Calculated properties

Formula & System & Method & Remark & C_Q(⁷¹Ga) [MHz] & Quadrupole asymmetry parameter η \\
\hline
low-density a-InGaZnO$_4$ (ρ = 4.75 g/cm³) & Ga atom (bonded to 4 O; 3.55 Å from the defect) at interstitial H (charge -1; as H on metal; nearest metals In at 1.7 Å, Zn at 2.8 Å, Ga at 3.6 Å and Ga at 3.8 Å) & r2SCAN meta-GGA & such values missed their lab check; a learned potential made the glass; usually not the lowest form at this charge & 24.1 & 0.50 \\